DFT results

| Compound | Functional | Remark | 0 K thermochemical threshold energy [eV] |
|---|---|---|---|
| electron-induced loss of a singly charged oxygen cation from gas-phase Ru(O)H$_2$ leaving neutral RuH$_2$ and 2 free electrons | B2GP-PLYP-D3(BJ)//ωB97X-D3(BJ) | not checked against measurements | 18.95 |